| formula | symmetry | system | method | remark | result |
|---|---|---|---|---|---|
| Ba4Sr2Ca3 | C2/m | - | PET-OMat-S (machine-learned potential) | without LO-TO splitting | highest Γ-point phonon frequency 121 1/cm |
| Ti5Ni5Ge6 | Pm | - | HSE06 | - | DOS within ~0.4 eV of E_F 0.421 states/eV per atom |
| TaNb5B8 | C2 | - | HSE06 | - | formation energy per atom -0.9 eV per atom |
| Ga2NP | Cm | (010) slab, 3.5 Å film | PBEsol | - | electron affinity χ 3.3 eV |
| Bi4Sb2S2Te7 | - | Cd_Bi defect (site 2 of 4) in a sheet, 12.5% Cd | TM | doubtful | E_vac − E_F 5.3 eV |
| AuCu3Sn2Bi2 | P3m1 | V_Bi⁰ defect (next to 3 Au and 3 Cu), 32-atom cell, from the pure elements | r2SCAN+SOC | doubtful: it includes the strain energy of another functional's geometry | defect formation enthalpy ΔH_f 0.8 eV |
| Mn2FeGa | - | (110) thin film, about 8 Å thick | PBEsol | doubtful | net spin moment 0.9 μ_B/atom |
| BaTaRuAs2 | I-4m2 | Sb_As defect, 1 in 10 | PBEsol | - | ΔE_sub 0.9 eV |
| MgSc2Ir | Fm-3m | (110) slab, 11.7 Å film | HSE06 | - | calculated band gap 0.0 eV |
| RhCoCuAl3 | Amm2 | - | PBEsol | - | formation energy per atom -0.6 eV per atom |
| NaZr2TiF11 | C2/m | - | HISS | - | calculated max. energy gap near E_F 6.652 eV; calculated gap between the highest occupied and lowest unoccupied levels 2.973 eV; highest spin magnetic moment among all atomic sites 1.557 μ_B |
| HfZrO | P3m1 | (11-20) slab, 4.8 Å film | vdW-DF2 | - | DOS within ~0.2 eV of E_F 0.777 states/eV per atom |